Computed values

SevenNet-0 (machine-learned potential) gives a (11-20)-oriented Sc2InSe surface (R-3m, no. 166) (3.6 Å slab) a surface energy per unit area of 1.0 J/m².
r2SCAN+SOC predicts that a (100)-oriented Ca2Pd3 surface (P4/mbm, no. 127) (10.5 Å slab) (remark: doubtful: it includes the strain energy of another functional's geometry) has a surface energy per unit area of 1.0 J/m².
r2SCAN+SOC gives a (110)-oriented Cs5F4Cl surface (C2/m, no. 12) (8.1 Å slab) (remark: doubtful: it includes the strain energy of another functional's geometry) a surface energy per unit area of 0.2 J/m².
r2SCAN+D3(BJ) predicts that a (11-20)-oriented InGa4NAs4 surface (R3m, no. 160) (5.9 Å slab) has a surface energy per unit area of 0.9 J/m².
r2SCAN+D4 gives a (11-20)-oriented Ag3Cu surface (P-6m2, no. 187) (4.2 Å slab) a surface energy per unit area of 1.3 J/m².
WC predicts that a (0001)-oriented Co surface (P6/mmm, no. 191) (10.4 Å slab) (remark: doubtful: it includes the strain energy of another functional's geometry) has a surface energy per unit area of 2.6 J/m². Experiment gives Co (phase not stated) a mean surface energy of 2.282 J/m² (high temperature, printed temperature unit doubtful).
PBEsol+U predicts that a (110)-oriented Ag2Cu3F8 surface (C2/m, no. 12) (5.1 Å slab) (remark: doubtful: it includes the strain energy of another functional's geometry) has a surface energy per unit area of 0.6 J/m².
HSE12s predicts that a (101)-oriented Ag2HgI4 surface (I-42m, no. 121) (5.7 Å slab) (remark: doubtful: it includes the strain energy of another functional's geometry) has a surface energy per unit area of 0.1 J/m².
HISS predicts that a (11-20)-oriented CsLi2BiBr6 surface (R-3, no. 148) (3.5 Å slab) (remark: doubtful: it includes the strain energy of another functional's geometry) has a surface energy per unit area of 0.2 J/m².
r2SCAN gives a (101)-oriented Sc2Sb surface (P4/nmm, no. 129) (11.0 Å slab) a surface energy per unit area of 1.5 J/m².
WC gives a (11-20)-oriented Sn3SeTe2 surface (P-3m1, no. 164) (4.4 Å slab) (remark: doubtful: it includes the strain energy of another functional's geometry) a surface energy per unit area of 0.3 J/m².
mBEEF predicts that a (001)-oriented TaPt2 surface (Pnma, no. 62) (8.5 Å slab) (remark: doubtful: it includes the strain energy of another functional's geometry) has a surface energy per unit area of 2.1 J/m².
WC gives a (110)-oriented ordered Cd0.5Zn0.5O surface (Cmc2_1, no. 36) (9.1 Å slab) (remark: doubtful: it includes the strain energy of another functional's geometry) a surface energy per unit area of 1.2 J/m².
EAM (force field) predicts that the (11-20) surface of Au (Fm-3m) (10.3 Å film) has a surface energy per unit area of 1.0 J/m². Experiment gives Au (Fm-3m) a mean surface energy of 1.39 J/m² (polycrystal).
optB88-vdW predicts that a (110)-oriented Ni7Zn3 surface (C2/m, no. 12) (10.3 Å slab) (remark: doubtful: it includes the strain energy of another functional's geometry) has a surface energy per unit area of 2.6 J/m².
SOGGA predicts that a (10-11)-oriented HfNi6Si6 surface (P6/mmm, no. 191) (11.1 Å slab) (remark: doubtful: it includes the strain energy of another functional's geometry) has a surface energy per unit area of 2.1 J/m².